First-principles data

4H-NbSe2 (space group P-6m2), Si substituting for Se (Si(Se)) (site 4 of 4), x_Si = 12.5%; r2SCAN+D3(BJ) (remark: doubtful); change in volume per atom: -3.646 %
GeS2 (space group Pc), Mo substituting for Ge (site 5 of 6), 1 in 12; PBEsol; change in volume per atom: -7.189 %
Pd2Au7CuSn6 intermetallic (space group Pm), Li substituting for Au (Li(Au)) (site 6 of 7), substituted fraction x = 1/14; r²SCAN (remark: doubtful: the reference from which the result counts may be unsound); change in volume per atom: -2.021 %
Mo3Se4 (space group R-3), Cd substituting for Mo, 1 in 12; r²SCAN (remark: doubtful: the k-mesh, or the interpolation on it, may be too coarse); change in volume per atom: 0.057 %
CsInBr3 (cesium indium bromide) (space group P-1), S substituting for Br (S(Br)) (site 1 of 3), substituted fraction x = 1/18; PBEsol; change in volume per atom: 0.406 %
Zn2Mo3O8 (zinc molybdenum oxide) (space group P6_3mc), Au substituting for Mo (Au(Mo)), substituted fraction x = 1/6; r²SCAN (remark: doubtful: the cells may differ in a second way, such as a distortion that only some of them made, so their differences needn't come from the stated change); change in volume per atom: 0.204 %
Au4InSn5 intermetallic (space group C2/m), Li substituting for Au (Li(Au)) (next to 2 In and 4 Sn), substituted fraction x = 1/20; PBEsol; change in volume per atom: -0.586 %
Mg2NiAg intermetallic (space group P4/mmm), Au substituting for Ag (Au(Ag)), substituted fraction x = 1/8; r²SCAN; change in volume per atom: -0.498 %
alpha-UOF4, S substituting for F (S(F)) (site 3 of 3), substituted fraction x = 1/24; PBEsol; change in volume per atom: 3.327 %
cinnabar-type HgO, Ir substituting for Hg (Ir(Hg)), x_Ir = 16.7%; r2SCAN+rVV10; change in volume per atom: -9.595 %
SrPdBi2O6 (strontium palladium bismuth oxide) (space group R3), Ba substituting for Sr (Ba(Sr)), substituted fraction x = 1/4; r²SCAN (remark: doubtful: the cells may differ in a second way, such as a distortion that only some of them made, so their differences needn't come from the stated change); change in volume per atom: 5.729 %
SrMg5 (space group P6/mmm), Pb substituting for Mg (6-fold site), 3.33% Pb; r²SCAN; change in volume per atom: 0.185 %